DFT results

bare a-InGaZnO$_4$ surface, surface Zn atom (bonded to 3 O, and to N of the adsorbate; 1.5 Å below the adsorbate-free surface's top heavy atom) beside intact adsorbed ZrCp(NMe2)3, surface concentration Γ = 0.86 nm⁻²; HSE06 ΔSCF on r²SCAN+rVV10 geometries (remark: its lab check passed, but had no case like this; one small patch, and a learned potential made the glass; at best metastable, as a reacted form is lower); binding energy offset of the zinc 2p3/2 photoemission peak from the substrate's own peak: -0.04 eV
clean wz-ZnO(10$\bar{1}$0) surface, surface Zn atom (bonded to 3 O, and to N of the adsorbate; 0.2 Å above the adsorbate-free surface's top heavy atom) beside the adsorbed product of the step SiMe3(NMe2) → SiMe3* + NMe2*, surface concentration Γ = 0.75 nm⁻²; PBEsol ΔSCF on r²SCAN+rVV10 geometries (remark: its lab check passed, but had no case like this; the product may have lower forms); binding energy offset of the zinc 2p3/2 photoemission peak from the substrate's own peak: 0.72 eV